crystal & case & theory & remark & net Bader charge of the oxygen atom in the ground state [e] & Bader charge of O with the core hole (hole charge included) [e] \\
\hline
bare monoclinic HfO2(001) & surface O atom (bonded to 2 Hf; level with the adsorbate-free surface's top heavy atom) beside reacted Ta(NMe2)5 (split into C8H24N4Ta (on Hf and O) and C2H6N (on Hf)), coverage 0.95 per nm² & r²SCAN on r²SCAN+rVV10 geometries & the surface is metastable, as it has a lower form; includes a rearrangement of the slab; other products may be lower & -1.24 & -0.75 \\